Computed values

Task: estimate the a mean-field microkinetic model on optB88-vdW//rev-vdW-DF2 (worse than guessing on published processes) result for thermal ALD of Ru on Ru(10$\bar{1}$5) from Ru(N,N'-dimethylacetamidinate)2(CO)$_2$, followed by HCOOH (doses: 10 Pa for 2 s then 100 Pa for 10 s, with 5 s purges, Me-amd: N,N'-dimethylacetamidinate) (remark: this model missed its lab check; every site acts as a step edge in the model; the precursor already loosens a ligand as it lands; the model has no sink for the precursor's carbon, so any that stays limits growth; self-limited growth; growth that counts as self-limited may still rise with the dose).
Answer: net GPC (Ru, 200 °C) 18 atoms/nm², net GPC (Ru, 300 °C) 20 atoms/nm² and net GPC (Ru, 400 °C) 16 atoms/nm²

Task: estimate the a mean-field microkinetic model on RPBE//rev-vdW-DF2 (worse than guessing on published processes) result for the RuH$_2$(PF$_3$)$_4$–purge–SiH$_3$Cl–purge sequence for thermal atomic layer deposition of RuSi on RuSi(110) (CsCl prototype, Ru/Si surface termination) (doses: 10 Pa for 2 s then 100 Pa for 10 s, with 5 s purges) (remark: this model missed its lab check; growth from the precursor alone may be false; some by-products' volatility is assumed; saturation is unsure, as dense layers rebuild the surface; no growth of RuSi; that may be false, as this functional puts deposition too far uphill).
Answer: net GPC (Ru, 400 °C) 0.00 atoms/nm² and net GPC (Si, 400 °C) 0.00 atoms/nm²